Simulation summary

When a Li monovacancy (V_Li) in Li5La5Si4N12 (space group P-4b2) (site 8i at 0.12 0.29 0.14) is calculated with r2SCAN with HSE06 band edges (remark: further charges may be stable), the emission width at 300 K (electron capture at charge 0) is 0.50 eV. When the (20-1) surface of monoclinic GaTe (space group C2/m) (ending in Te over Te and Te, from the bulk band edges) is calculated with r2SCAN+rVV10, the ionization energy is 4.93 eV. Experimentally, GaTe (C2/m) has an ionisation energy of 4.95 eV. When the (10-10) facet of 8H-SiC (space group P6_3mc) (terminated by SiC (out of Si3C3), with Si2C2 (out of Si3C3) and Si2C2 beneath, from the bulk band edges) is calculated with HSE06, the electron affinity is 3.64 eV. When SiC (4H, P63mc) is measured, the electron affinity is 3.8 eV (approximate value). When the (001) facet of C5H10ErNO8 (space group P2_1) (terminated by HO (out of CHO), with H, C (out of CHO) and H beneath, from the bulk band edges) is calculated with r2SCAN+rVV10 (remark: 4f levels left out), the ionization energy is 7.01 eV. When interstitial Hg (Hg_i) in cinnabar-type HgSe (in the growth that favours it most) is calculated with r2SCAN+rVV10 with HSE06 band edges (remark: further charges may be stable), the formation energy with Fermi level in mid gap is 0.91 eV. We ran r2SCAN with HSE06 band edges on a Eu dopant on an Y site (Eu_Y) in YAlO3 (space group Pnma) and found that its transition level above valence band (+1/0) is 0.79 eV, its transition level below conduction band (+1/0) is 6.57 eV, its transition level above valence band (0/-1) is 4.04 eV and its transition level below conduction band (0/-1) is 3.32 eV. We ran r2SCAN+rVV10 on a random solid solution of ZnSnAs1.25Sb0.75 (space group I-42d) and found that its mean nearest neighbour distances (Zn–Sb) is 2.61 Å, its mean nearest neighbour distances (Zn–As) is 2.47 Å, its mean nearest neighbour distances (Sn–Sb) is 2.79 Å and its mean nearest neighbour distances (Sn–As) is 2.64 Å. When substitutional Ni (Ni_Si) in c-Si is calculated with r2SCAN with HSE06 band edges (remark: further charges may be stable), the transition level above valence band (0/-1) is 0.82 eV and the transition level below conduction band (0/-1) is 0.33 eV. In the lab, Si (Fd-3m) shows a defect level above the valence band of 0.22 eV (for Ni, acceptor, atomic configuration uncertain, Hall effect or DLTS) and a defect level below the conduction band of 0.45 eV (for Ni, single acceptor, substitutional, DLTS). When the (010) facet of Sn2WO5 (space group P2_1/c) (O-terminated, with Sn beneath) is calculated with r2SCAN+rVV10, the outer atoms move out from slab middle (O) is 0.02 Å. We ran r2SCAN with HSE06 band edges on interstitial O in SrV2O6 (space group C2/m) (remark: The perfect crystal gains by a distortion that a defect or a carrier set off in another calculation, so it is probably unstable at 0 K, and these numbers are for the undistorted form) and found that its transition level above valence band (+1/0) is 1.54 eV, its transition level below conduction band (+1/0) is 2.46 eV, its transition level above valence band (0/-2) is 2.81 eV and its transition level below conduction band (0/-2) is 1.19 eV. When the (102) facet of Ba2CuF6 (space group I4/mmm) (terminated by half a layer of F, with Ba beneath) is calculated with r2SCAN, the empty surface states below conduction bottom is 0.44 eV and the tensile surface stress averaged over directions is 0.7 N/m. When interstitial Mo in Y2MoO3(SeO3)3 (space group P-1) is calculated with HSE06, the transition level above valence band (+2/+1) is 2.36 eV, the transition level below conduction band (+2/+1) is 1.83 eV, the transition level above valence band (+1/-1) is 3.34 eV and the transition level below conduction band (+1/-1) is 0.84 eV.